Computed values

| formula | system | functional | net Bader charge on the adsorbate [e] | work function change on adsorption [eV] | highest harmonic wavenumber of the adsorbate [cm-1] |
|---|---|---|---|---|---|
| HI adsorbed on Ir(111) precovered with 1.9 hfac per nm² | 1.61 nm² cell, hfac: hexafluoroacetylacetonate | rev-vdW-DF2 | 0.32 | -0.45 | 2056 |